When BaSr<sub>3</sub>Pt<sub>2</sub> (R3m) is calculated with PBEsol, the ΔE<sub>f</sub> is -0.57 eV/atom.